First-principles data

[ωB97M-V//PBE0-D3(BJ)] gas-phase reaction Al(iBu)3 + HF → Al(iBu)2F + isobutane (remark: not checked against measurements; the reactants first form a complex; the barrier from the reactants' complex may be much higher): activation enthalpy at 298 K (one step, from separated reactants) = -25.3 kJ/mol, Gibbs energy of activation at 298 K and 1 bar (one step, from separated reactants) = 16 kJ/mol, Gibbs energy of activation at 500 K and 1 bar (one step, from separated reactants) = 44 kJ/mol, Gibbs energy of activation at 700 K and 1 bar (one step, from separated reactants) = 73 kJ/mol
[r2SCAN+rVV10] otherwise H-covered Si0.5Ge0.5(001)-2×1, strained to the lattice of Si (−2.0%), reaction SiH2Cl2(g) → SiH2Cl* + Cl* (dissociative adsorption) at the two atoms of one dimer (bare Si and bare Si), 2.36 nm² cell (remark: one random arrangement of the alloy): length of the new Si-Si bond in the product = 2.33 Å, length of the new Cl-Si bond in the product = 2.08 Å
[transition-state theory on rev-vdW-DF2//r2SCAN+rVV10] bare ruthenium(0001), reaction HfCp(NMe2)3 → Hf(C5H5)(NMe2)2* + NMe2* (HfCp(NMe2)3 = (cyclopentadienyl)tris(dimethylamido)hafnium) at a full inhibitor layer of diethyl sulfide (bound by Et2S → C2H5S* + C2H5*; 2.5 per nm²), 1.57 nm² cell, gas at 10 Pa (remark: not checked against measurements; from a constrained structure, not a true saddle; the inhibitors move aside, over an unknown barrier; the product can fall back, so it assumes a further step that takes 1 s; with estimated vibrations): log10 of the net rate per site in s⁻¹, ignoring competing reactions (150 °C) = -37.6, log10 of the net rate per site in s⁻¹, ignoring competing reactions (250 °C) = -34.4, log10 of the net rate per site in s⁻¹, ignoring competing reactions (350 °C) = -32.1
[DD-r2SCAN] diamond cubic elemental silicon (#227), complex formed by Bi on a lattice site and Zn on a lattice site (Bi_Si–Zn_Si), net spin 1 μB at charge 0 and 0 μB at charge -1 (remark: from an extrapolated curve; such barriers missed their lab check, and real ones can be far lower): classical capture barrier from the configuration-coordinate curves (electron capture at charge 0) = 0.92 eV
[LAK] Sr3Al2Si2 (#71), r2SCAN structure, axes a < b < c: product ρλ of resistivity and mean free path (constant mean free path, along a) = 25.8 ×10⁻¹⁶ Ω m², product ρλ of resistivity and mean free path (constant mean free path, along b) = 36.9 ×10⁻¹⁶ Ω m², product ρλ of resistivity and mean free path (constant mean free path, along c) = 546 ×10⁻¹⁶ Ω m², product ρλ of resistivity and mean free path (constant mean free path, from the conductivity's mean over directions) = 44.3 ×10⁻¹⁶ Ω m²
[HSE06 on r2SCAN geometries] one extra Sb atom in organosilicate glass (SiCOH) with a 1:1 methyl:Si ratio, charge +2, Fermi level at mid-gap, mean over cells' lowest sites (remark: not checked against measurements; the glass is a bond-switching model): solution energy (against a free Sb atom) = 3.13 eV
[HISS] H at an interstitial site in amorphous Ga-Zn oxide (Ga:Zn = 1:2 at. ratio), 156-atom sample no. 2, Fermi level at the conduction band minimum, against ½H2 (remark: a learned potential made the glass; not checked against measurements; includes a lasting rearrangement of the glass): formation energy at the most stable site (charge -1, as a hydroxyl beside two trapped electrons) = 0.16 eV
[r2SCAN+rVV10] polar orthorhombic (Pca21) Hf0.5Zr0.5O2 with Sc on 6.25% of the cation sites and compensating vacancies on 1.56% of the O sites, (001) film at +3% biaxial strain, one quasi-random Hf15Zr15Sc2O63 cell, single domain, axis 1 the long one and 3 along the polarization as counted from fluorite: clamped-ion piezoelectric constant e33 = 0.53 C/m², internal-strain part of the piezoelectric constant e33 = -2.82 C/m², clamped-ion elastic constant C33 = 404 GPa
[RPBE] hcp Co (P63/mmc), Sb on Co's site: local moment on the solute = -0.1 μB, change in the total moment from the defect = -3.5 μB
[ωB97M-V//ωB97X-D3(BJ)] gaseous RuH2, name: ruthenium dihydride (remark: not checked against measurements): vertical ionization energy = 8.36 eV, adiabatic ionization energy (the cation is rearranged) = 7.32 eV, adiabatic electron affinity = 1.06 eV, anion vertical detachment energy = 2.08 eV
[r2SCAN+rVV10] anatase TiO2, (100) film at -0.5% biaxial strain, space group Imma (remark: not checked against measurements): share of O in the valence band edge = 0.97, share of Ti in the conduction band edge = 0.98
[HSE06 on r2SCAN+rVV10 geometries] planar-constrained layered hexagonal phase of AlN with indium occupying entire c-axis columns at a cation fraction of 25%, stress-free, Al36In12N48 cell (remark: this method missed its lab check): calculated band gap (counting any defect levels) = 2.88 eV
[DD-r2SCAN] cubic diindium trioxide, Mg on the In site (Mg_In), in its lowest form at each charge (remark: not checked against measurements): lowest principal value of the elastic dipole (positive if it expands the crystal) (charge -1, Fermi level at the valence band top) = -4.6 eV, middle principal value of the elastic dipole (positive if it expands the crystal) (charge -1, Fermi level at the valence band top) = -4.6 eV, highest principal value of the elastic dipole (positive if it expands the crystal) (charge -1, Fermi level at the valence band top) = -3.7 eV
[r2SCAN ΔSCF on r2SCAN+rVV10 geometries] α-cristobalite SiO2(101) slab with single (Q3) silanols at a coverage of 4.9 nm⁻², C atom (in C12H34N4Zr; bonded to 2 H, N and C; one of 4 alike) of reacted Zr(NEtMe)4 (turned into C12H34N4Zr (with H2 from the slab, on O)), coverage 0.61 per nm² (remark: not checked against measurements; other products may be lower): core-level C 1s binding-energy shift (relative to C bonded to 2 H, N and C in gaseous Zr(NEtMe)4) = 0.99 eV, initial-state part of the C 1s shift (relative to C bonded to 2 H, N and C in gaseous Zr(NEtMe)4) = 1.54 eV, final-state (screening) part of the C 1s shift (relative to C bonded to 2 H, N and C in gaseous Zr(NEtMe)4) = -0.55 eV
[RPBE] titanium vacancy at the silicon-terminated (110) face of TiSi in the FeB structure, top atoms shifted to the lowest form found in the cut's own cell (remark: not checked against measurements; uses lower magnetic states in which it wasn't relaxed; this form of the face wouldn't be stable in equilibrium): effective formation energy (against the bulk, stoichiometric crystal at 300 °C) = 0.71 eV
[ωB97X-D3(BJ)] gaseous In(OAc)⁺, doublet, cation of: (acetato)indium: zero-point energy = 1.385 eV, lowest harmonic wavenumber = 22 cm-1, highest harmonic wavenumber = 3218 cm-1
[harmonic transition-state theory on rev-vdW-DF2] Al–Cl bond cleavage (Al(N(CH3)2)2Cl* → Al(N(CH3)2)2* + Cl*) on the Al/Co termination of CoAl(110) (remark: this method missed its lab check on barriers; the barrier may be far too high, as the path may not begin at the reactant's lowest pose): log10 of the forward rate constant in s⁻¹ (200 °C) = 10.4, log10 of the forward rate constant in s⁻¹ (300 °C) = 11.0, log10 of the forward rate constant in s⁻¹ (400 °C) = 11.5, log10 of the backward rate constant in s⁻¹ (300 °C, per site at unit coverages) = 10.4, log10 of the reaction probability per collision from the gas (300 °C) = 0.0
[optB88-vdW//rev-vdW-DF2] reaction NbI5(g) + 2 SiCl4(g) + 13/2 H2(g) → NbSi2(s) + 8 HCl(g) + 5 HI(g) (remark: this method missed its lab check, putting depositions too far uphill): electronic reaction energy = 8.51 eV, reaction free energy with each gas at 1 bar (200 °C) = 5.69 eV, reaction free energy with each gas at 1 bar (300 °C) = 5.12 eV, reaction free energy with each gas at 1 bar (400 °C) = 4.57 eV
[RPBE//r2SCAN+rVV10] initially bare amorphous Al2O3, after replacing 2.7 O per nm² by 2 Cl each, reaction O(surface) + 2 HCl(g) → 2 Cl(surface) + H2O(g), 1.11 nm² cell (remark: not checked against measurements; a rebuilt layer, which a real surface needn't reach; one patch of a glass that a learned potential made): mean reaction energy (from zero up to this coverage) = -1.05 eV, mean reaction energy (from 0.9 per nm² up to this coverage) = -0.72 eV
[B2GP-PLYP-D3(BJ)//ωB97X-D3(BJ)] electron-induced heterolytic cleavage RuH(CO) → Ru(CO)⁺ + H⁻ in the gas phase (remark: not checked against measurements): thermochemical threshold energy at 0 K = 9.91 eV
[r2SCAN+rVV10//rev-vdW-DF2] the reaction MoCl4* + Si* → MoCl3* + SiCl* on Mo(110) precovered with 10.7 Si per nm², 1.12 nm² cell (remark: the same calculation in rev-vdW-DF2 missed its lab check on clean surfaces' barriers; an adsorbed state may be short-lived; the saddle has no imaginary mode on a rigid slab; the surface itself rearranges; a lower minimum lies just before the saddle): activation barrier from the separately adsorbed reactants = 0.23 eV
[HSE06 + Boltzmann transport with a constant mean free path] BaAg (Pnma), r2SCAN structure, axes b < c < a (remark: not checked against measurements): transverse orbital magnetoresistance Δρ/ρ (averaged over three axes, with field times mean free path at 100 T nm) = 2.5 %, transverse orbital magnetoresistance Δρ/ρ (averaged over three axes, with field times mean free path at 1000 T nm) = 80 %, longitudinal orbital magnetoresistance Δρ/ρ (averaged over three axes, with field times mean free path at 100 T nm) = 1.5 %, longitudinal orbital magnetoresistance Δρ/ρ (averaged over three axes, with field times mean free path at 1000 T nm) = 31 %
[LDA on r2SCAN+rVV10 geometries] a shorted capacitor of polar (Pca21) Hf0.5Zr0.5O2 (001) between W(110) electrodes, 8 cation planes thick, ordered alloy, bcc W strained to fit the film, abrupt single-domain model, polarization counted from cubic fluorite, with 1/6 O removed for each outermost cation at its top interface, at the top electrode (remark: the same calculation in r2SCAN+rVV10 missed its lab check; includes any change in the interface's bonding): change in the electron barrier on polarization switching (pointing away from the electrode minus toward it) = -0.15 eV
[transition-state theory on HSE06-D3(BJ)//r2SCAN+rVV10] a-HfO2 with an OH site density of 6.7 sites/nm², reaction O-H* + GaMe3 → O-GaMe2* + CH4 (GaMe3 = trimethylgallium), 1.19 nm² cell, gas at 10 Pa (remark: not checked against measurements; one patch of a glass that a learned potential made): Arrhenius activation energy of desorption of the gaseous product (250 °C) = 0.16 eV, log10 of the rate constant of desorption of the gaseous product in s⁻¹ (250 °C) = 11.1